Crystal	Symmetry	Case	Method	Remark	Result	expt.
W6CoPtNi4	Amm2, orthorhombic	-	SevenNet-0 (machine-learned potential)	-	volume 13.9 Å³/atom	-
NaScW2O8	P-3m1, trigonal	-	DFT-r2SCAN	-	volume 15.6 Å³/atom	-
Sr2GeO4	P21/c, monoclinic	-	rigid-ion Morse (force field)	-	volume 15.5 Å³/atom	-
ordered YAs0.75P0.25	Pm-3m, cubic	-	DFT-r2SCAN	-	energy of formation -1.85 eV/atom	-
BaAg2SnSe4	P-42c	-	DFT-HSE06	doubtful: the cell's symmetry or starting geometry may have kept it from a lower structure	computed band gap 0.00 eV	BaAg2SnSe4 (orthorhombic, I222): band gap 1.42 eV
Au7Cu2	C2/m, monoclinic	-	EAM (force field)	without LO-TO splitting	top optical phonon 158 cm-1	-
Na2PtF6	P-3m1, trigonal	-	PET-MAD-S 1.6 (machine-learned potential)	-	volume 12.4 Å³/atom	-
In4NP2Sb	P3m1, trigonal	P3m1 configuration, 10% heteroatomic pairs	DFT-r2SCAN	-	energy of formation -0.08 eV/atom	-
Zr4MoCN4	Imm2	-	DFT-PBEsol	-	density of states within about 0.2 eV of the Fermi level 0.375 states/eV per atom	-
Ti4CO2N	P4/mmm, tetragonal	-	PBEsol+DMFT	-	largest lasting moment of a d shell in the paramagnet 0.272 μB; largest instantaneous moment of a d shell 1.552 μB; mass enhancement of the quasiparticles 1.294	-
PbH3BrClF	Pnma, orthorhombic	pressure: 4 GPa	r2SCAN+D3(BJ)	without LO-TO splitting	top optical phonon 1978 cm-1	-
MgDy2S3	P-3m1, trigonal	-	PET-OMat-S (machine-learned potential)	-	bulk modulus 83 GPa	-